DFT results

Calculations on Al3Ga3PN5 [P1] with GGA-PBE (remark: doubtful: it includes the strain energy of another functional's geometry) yield a ΔH_mix relative to Ga6PN5 (Cm) and Al6PN5 (Cm) of 3.738 meV/atom.